Computed values

F-transfer step from adsorbed PFO to the Rh(100) surface, PFO* → PO* + F* | r2SCAN+rVV10//rev-vdW-DF2 (remark: not checked against measurements) | ΔEr (each adsorbed species calculated separately): 0.02 eV
the reaction cyclo[CCCHCH(O)CHCH]* → cyclo[CCCHCCH(O)CH]* + H* on Ir(100) | RPBE//rev-vdW-DF2 (remark: not checked against measurements) | ΔEr (each adsorbed species calculated separately): 1.04 eV